Calculated properties

## PtAgCu2 (No. 123), (110) face, thickness t = 3.9 Å
HISS results
remark: doubtful: it includes the strain energy of another functional's geometry
γ_surf: 1.5 J/m^2

## Ba4TeI4 (No. 12), (010) face, thickness t = 4.9 Å
DFT (PBEsol) results
γ_surf: 0.3 J/m^2

## Fe2Al (I4/mmm), (110) surface, 10.1 Å film
HSE06 hybrid DFT results
remark: doubtful: it includes the strain energy of another functional's geometry
γ_surf: 1.8 J/m^2

## Ag2Al (P4/nmm), (110) surface, 8.1 Å film
r2SCAN meta-GGA results
γ_surf: 1.0 J/m^2

## Ti3W (No. 63), (001) face, thickness t = 4.4 Å
r2SCAN+SOC results
γ_surf: 2.1 J/m^2

## V5Ru6Zn (Cmmm), (010) surface, 6.3 Å film
HISS results
remark: doubtful: it includes the strain energy of another functional's geometry
γ_surf: 3.3 J/m^2

## PtPd2Ni4 (No. 160), (11-20) face, thickness t = 4.0 Å
EAM (force field) results
γ_surf: 2.1 J/m^2

## iridium monosilicide (No. 14), (010) face, thickness t = 15.9 Å
SevenNet-l3i5 (machine-learned potential) results
γ_surf: 1.3 J/m^2

## Pt5Ag (No. 123), (110) face, thickness t = 9.8 Å
r2SCAN meta-GGA results
γ_surf: 1.9 J/m^2

## TaNb2O6 (P42/mnm), (001) surface, 8.7 Å film
SevenNet-0 (machine-learned potential) results
γ_surf: 1.0 J/m^2

## SrCuSeF (No. 129), (100) face, thickness t = 4.0 Å
DFT (PBEsol) results
γ_surf: 0.6 J/m^2

## LaPd4Sn6 (No. 121), (001) face, thickness t = 10.0 Å
DFT (PBEsol) results
γ_surf: 0.7 J/m^2

## YScIr (No. 62), (010) face, thickness t = 12.7 Å
DFT (PBEsol) results
γ_surf: 1.3 J/m^2

## cesium calcium bromide (No. 63), (110) face, thickness t = 12.4 Å
DFT-LDA results
remark: doubtful: it includes the strain energy of another functional's geometry
γ_surf: 0.3 J/m^2

## V4GeSiN2 (P-6m2), (11-20) surface, 5.9 Å film
DFT (PBEsol) results
γ_surf: 2.3 J/m^2

## AgAl (No. 123), (100) face, thickness t = 12.8 Å
EAM (force field) results
γ_surf: 1.1 J/m^2

## Sr3Al2Ge4 (No. 12), (110) face, thickness t = 11.8 Å
DFT (PBEsol) results
γ_surf: 0.8 J/m^2

## K2PbSnAs2 (No. 156), (11-20) face, thickness t = 6.3 Å
TM results
remark: doubtful: it includes the strain energy of another functional's geometry
γ_surf: 0.4 J/m^2

## Mn3Ga4 (No. 166), (10-11) face, thickness t = 10.6 Å
r2SCAN meta-GGA results
γ_surf: 1.2 J/m^2

## CsCo2P2 (No. 139), (101) face, thickness t = 14.1 Å
r2SCAN meta-GGA results
γ_surf: 0.9 J/m^2

## TiSi2-type titanium digermanide, (010) face, thickness t = 10.7 Å
DFT (PBEsol) results
γ_surf: 1.6 J/m^2

## ULa2O6 (No. 164), (11-20) face, thickness t = 3.9 Å
BLYP results
γ_surf: 0.5 J/m^2

## NiAs-type titanium monoselenide (No. 194), (11-20) face, thickness t = 10.1 Å
HSE06 hybrid DFT results
remark: doubtful: it includes the strain energy of another functional's geometry
γ_surf: 0.9 J/m^2

## magnesium boron nitride (No. 123), (110) face, thickness t = 8.7 Å
HSE06 hybrid DFT results
γ_surf: 0.8 J/m^2

## Zr3Pd2In (No. 123), (110) face, thickness t = 6.6 Å
HSE06 hybrid DFT results
remark: doubtful: it includes the strain energy of another functional's geometry
γ_surf: 1.4 J/m^2

## CuCdAlTe3 (No. 8), (010) face, thickness t = 4.3 Å
DFT (PBEsol) results
γ_surf: 0.3 J/m^2

## Zr5Mo (P4/mmm), (101) surface, 12.7 Å film
DFT-LDA results
remark: doubtful: it includes the strain energy of another functional's geometry
γ_surf: 2.2 J/m^2

## In2GeS (I-42d), (110) surface, 6.3 Å film
sX-LDA results
remark: doubtful: it includes the strain energy of another functional's geometry
γ_surf: 0.6 J/m^2

## RuPt4Pd3 (No. 139), (100) face, thickness t = 5.8 Å
MACE-MPA-0 (machine-learned potential) results
γ_surf: 1.9 J/m^2

## Ti3PN (No. 63), (110) face, thickness t = 12.1 Å
HSE06 hybrid DFT results
remark: doubtful: it includes the strain energy of another functional's geometry
γ_surf: 2.4 J/m^2

## Rb2PdH2 (No. 139), (001) face, thickness t = 19.0 Å
HSE06 hybrid DFT results
γ_surf: 0.1 J/m^2

## Ti4RuAg (No. 123), (110) face, thickness t = 4.2 Å
r2SCAN meta-GGA results
γ_surf: 2.1 J/m^2